At the DFT (r2SCAN) level, Bi2AlRuO6 in R-3 (remark: doubtful: it includes the strain energy of another functional's geometry) shows an excess enthalpy over a mechanical mixture of R3c BiRuO3 and R3c BiAlO3 of 23.77 meV/atom.